Task: estimate the DFT-PBEsol result for orthorhombic Zr8Co3Cu (space group C222) (biaxially strained by +1% in the (010) plane).
Answer: volume 18 Å3/atom